First-principles data

crystal  case  method  remark  ΔBE(Zn 2p) relative to the Zn mean in the defect-free film [eV]
amorphous InGaZnO4  Zn atom (with a share of the trapped electrons; neighbours O at 1.98, 2.01 and 2.10 Å; nearest metal Ga at 2.50 Å; 1.64 Å from the defect) at an O vacancy with one H 2.2 Å away (charge -1; as H on metal; the missing O was bonded to 1 Ga and 2 Zn; the metals nearest to the vacant site are Zn at 1.6 Å, Ga at 1.7 Å, Zn at 1.7 Å, Zn at 2.7 Å and Zn at 3.3 Å)  r²SCAN ΔSCF  not checked against measurements; a learned potential made the glass; it may ionize in a larger cell; metals trap two of the electrons, and in HSE06 such forms are almost never as stable as charge +1; without the cell's charged background, about 0.2 eV higher per unit of positive charge  0.09
amorphous gallium zinc oxide with an atomic Ga:Zn ratio of 1:5  Zn atom (with a share of the trapped electrons; neighbours O at 1.92, 1.99 and 2.26 Å; nearest metal Zn at 2.49 Å; 3.47 Å from the defect) at interstitial H (charge -1; as a hydroxyl; nearest metals Zn at 2.4 Å, Zn at 2.4 Å, Zn at 2.5 Å, Ga at 2.6 Å and Zn at 2.8 Å)  HSE06 ΔSCF on r²SCAN geometries  not checked against measurements; a learned potential made the glass; metals trap two of the electrons, and in HSE06 such forms are almost never as stable as charge +1; without the cell's charged background, about 0.2 eV higher per unit of positive charge  -0.09
a-InGaZnO (In:Ga:Zn = 2:1:3)  Zn atom (neighbours O at 1.88, 2.00 and 2.08 Å; H at 1.62 Å; nearest metal In at 2.82 Å; 1.62 Å from the defect) at interstitial H (charge -1; as H on metal; nearest metals Zn at 1.6 Å, In at 1.9 Å, Zn at 2.4 Å, Zn at 2.5 Å and Ga at 2.9 Å)  HSE06 ΔSCF on r²SCAN geometries  not checked against measurements; a learned potential made the glass; usually not the lowest form at this charge; without the cell's charged background, about 0.2 eV higher per unit of positive charge  0.38
a-InGaZnO (In:Ga:Zn = 1:3:6)  Zn atom (with a share of the trapped electrons; neighbours O at 1.96, 2.07 and 2.26 Å; nearest metal Zn at 2.45 Å; 1.64 Å from the defect) at an O vacancy (charge 0; the missing O was bonded to 4 Zn; nearest metals Zn at 1.6 Å, Zn at 1.8 Å, Zn at 1.8 Å, Zn at 2.9 Å and Zn at 3.1 Å)  r²SCAN ΔSCF  not checked against measurements; a learned potential made the glass  0.44